DFT results

MoTeSe (No. 31) / r²SCAN / density of states within about 0.2 eV of the Fermi level: 0.349 states/eV per atom / shear modulus (Hill average): 79.38 GPa / Young's modulus (Hill average): 188.9 GPa / Poisson's ratio (Hill average): 0.190 / longitudinal speed of sound in a polycrystal: 5.170 km/s / transverse speed of sound in a polycrystal: 3.199 km/s
In2Al2NAs3 (No. 156) / HSE / density of states within about 0.2 eV of the Fermi level: 0.048 states/eV per atom
TiSe2 (P63mc), +0.8% biaxial strain in the (0001) plane / DFT-LDA (remark: doubtful: the average over energy may be far from the value at the Fermi level itself, and can even change the other way) / density of states within about 0.2 eV of the Fermi level: 0.353 states/eV per atom
RhNiCu3Al5 (No. 99) / BEEF-vdW / density of states within about 0.2 eV of the Fermi level: 0.325 states/eV per atom
Mg4CoCu3 (No. 123) / LAK / density of states within about 0.2 eV of the Fermi level: 0.345 states/eV per atom / spin polarisation near the Fermi level: -11.54 % / largest spin moment on one atom: 1.707 μB
MgGe2 (No. 166) / GGA-PBEsol / density of states within about 0.2 eV of the Fermi level: 0.266 states/eV per atom / mean Fermi velocity: 7.894 10⁵ m/s / shear modulus (Hill average): 28.60 GPa / Young's modulus (Hill average): 73.34 GPa / elastic constant C11: 103.4 GPa / elastic constant C12: 32.33 GPa
MnPtCu2 (No. 123), P = 7.5 GPa / GGA-PBEsol / density of states within about 0.2 eV of the Fermi level: 0.371 states/eV per atom / mean Fermi velocity: 4.815 10⁵ m/s / spin polarisation near the Fermi level: -24.70 % / largest spin moment on one atom: 3.741 μB / orbital moment of the most magnetic element: 0.011 μB
HfMoS2Te2 (No. 187) / optPBE-vdW / density of states within about 0.2 eV of the Fermi level: 0.604 states/eV per atom
Lu2MnIr4As3 (No. 115) / r²SCAN (remark: not the ground state) / density of states within about 0.2 eV of the Fermi level: 0.420 states/eV per atom / spin polarisation near the Fermi level: -24.54 % / largest spin moment on one atom: 3.590 μB
In4Co (Ibam) / HSE12 / density of states within about 0.2 eV of the Fermi level: 0.301 states/eV per atom
FeS (No. 187) / DFT-LDA (remark: not the ground state) / density of states within about 0.2 eV of the Fermi level: 1.005 states/eV per atom / mean Fermi velocity: 2.312 10⁵ m/s / spin polarisation near the Fermi level: -51.78 % / largest spin moment on one atom: 1.669 μB; vs lab value: FeS (hexagonal): ordered moment = 4 μB (for Fe, neutron diffraction)
Sr2ZrAu3Sb4 (No. 115) / optPBE-vdW / density of states within about 0.2 eV of the Fermi level: 0.459 states/eV per atom
Fe2Co (No. 139) / r2SCAN+SOC / density of states within about 0.2 eV of the Fermi level: 0.381 states/eV per atom / largest spin moment on one atom: 2.807 μB / largest orbital moment on one atom, in size: 0.060 μB
CoPt6Sn (No. 123), -1% (001) biaxial strain / N12 / density of states within about 0.2 eV of the Fermi level: 1.115 states/eV per atom / spin polarisation near the Fermi level: -30.94 % / largest spin moment on one atom: 1.983 μB / energy relative to the unstrained cell: 2.207 meV/atom / mean in-plane stress, positive in tension: -2.417 GPa
CdSnS (No. 156), +2.4% (0001) biaxial strain / HSE12s / density of states within about 0.2 eV of the Fermi level: 0.278 states/eV per atom / mean Fermi velocity: 7.045 10⁵ m/s
Hf2Si (No. 140), uniaxially strained by -1.5% along [100] / WC / density of states within about 0.2 eV of the Fermi level: 0.419 states/eV per atom
Hf2W2N3 (No. 44), -2% (010) biaxial strain / r²SCAN / density of states within about 0.2 eV of the Fermi level: 0.451 states/eV per atom / energy relative to the unstrained cell: 21.97 meV/atom / mean in-plane stress, positive in tension: -15.28 GPa
TiMo4Cu (No. 216) / DFT-LDA / density of states within about 0.2 eV of the Fermi level: 1.218 states/eV per atom
TiPt2Al (No. 123), -1% (001) biaxial strain / WC / density of states within about 0.2 eV of the Fermi level: 0.641 states/eV per atom / mean Fermi velocity: 3.793 10⁵ m/s
TiCo (Pm-3m), -1% biaxial strain in the (110) plane / GGA-PBEsol / density of states within about 0.2 eV of the Fermi level: 1.150 states/eV per atom / mean Fermi velocity: 3.239 10⁵ m/s / spin polarisation near the Fermi level: 9.06 % / largest spin moment on one atom: 0.722 μB / energy relative to the unstrained cell: 2.199 meV/atom / mean in-plane stress, positive in tension: -2.686 GPa
FeCo3Au3 (No. 160) / r²SCAN / density of states within about 0.2 eV of the Fermi level: 0.661 states/eV per atom / spin polarisation near the Fermi level: -61.70 % / largest spin moment on one atom: 3.031 μB
NbMo7 (No. 123) / HSE / density of states within about 0.2 eV of the Fermi level: 0.383 states/eV per atom
Ti2Nb2Cu3 (No. 156) / r2SCAN+SOC / density of states within about 0.2 eV of the Fermi level: 1.050 states/eV per atom
Ni2CuSn (No. 123), same cell size and shape as Pd2CuSn / HSE / density of states within about 0.2 eV of the Fermi level: 0.420 states/eV per atom / spin polarisation near the Fermi level: -33.63 % / largest spin moment on one atom: 0.616 μB